Calculated properties

1. amorphous phase of InGaZnO4 (3 K/ps quench), O atom (of a hydroxyl; neighbours Zn at 1.90 Å (which has 4 O), Zn at 1.95 Å (4 O), Zn at 2.03 Å (5 O); H at 1.032 Å; 1.03 Å from the defect) at interstitial H (charge +1; as a hydroxyl; nearest metals Zn at 2.3 Å, Zn at 2.4 Å, Zn at 2.5 Å, Ga at 2.6 Å and In at 2.9 Å): r²SCAN with a full core hole (remark: such values missed their lab check; a learned potential made the glass; includes a lasting rearrangement of the glass) chemical shift of the O K absorption edge onset vs. the same atom with the defect absent 1.33 eV, E_centroid(with defect) − E_centroid(without defect) for the same atom's O K-edge absorption 1.22 eV
2. amorphous In-Ga-Zn oxide (In:Ga:Zn = 3:1:1), O atom (neighbours Ga at 2.04 Å (which has 5 O), In at 2.14 Å (5 O), Zn at 2.18 Å (4 O), In at 2.29 Å (6 O); 2.96 Å from the defect) at an O vacancy (charge +2; the missing O was bonded to 4 In; nearest metals In at 2.2 Å, In at 2.6 Å, In at 2.7 Å, In at 3.1 Å and In at 3.6 Å): LAK with a full core hole on r²SCAN geometries (remark: such values missed their lab check; a learned potential made the glass) chemical shift of the O K absorption edge onset vs. the same atom with the defect absent -0.11 eV, E_centroid(with defect) − E_centroid(without defect) for the same atom's O K-edge absorption -0.33 eV
3. amorphous Ga-Zn mixed oxide with a molar Ga-to-Zn ratio of 1:1, O atom (neighbours Ga at 1.90 Å (which has 4 O), Zn at 1.99 Å (4 O), Zn at 2.15 Å (5 O), Zn at 2.21 Å (4 O); 2.55 Å from the defect) at an O vacancy (charge 0; the missing O was bonded to 2 Ga and 1 Zn; nearest metals Zn at 1.5 Å, Ga at 1.6 Å, Ga at 2.5 Å, Zn at 3.0 Å and Ga at 3.3 Å): LAK with a full core hole on r²SCAN geometries (remark: such values missed their lab check; a learned potential made the glass) chemical shift of the O K absorption edge onset vs. the same atom with the defect absent -0.11 eV, E_centroid(with defect) − E_centroid(without defect) for the same atom's O K-edge absorption -0.46 eV
4. amorphous InGaZnO_x (In/Ga/Zn molar ratio 1/4/1), O atom (of a hydroxyl; neighbours Zn at 2.01 Å (which has 4 O), In at 2.27 Å (5 O), In at 2.62 Å (7 O); H at 0.970 Å; 0.97 Å from the defect) at interstitial H (charge +1; as a hydroxyl; nearest metals Zn at 2.4 Å, In at 2.7 Å, In at 2.8 Å, Zn at 2.9 Å and Ga at 3.2 Å): r²SCAN with a full core hole (remark: such values missed their lab check; a learned potential made the glass) chemical shift of the O K absorption edge onset vs. the same atom with the defect absent 1.94 eV, E_centroid(with defect) − E_centroid(without defect) for the same atom's O K-edge absorption 0.77 eV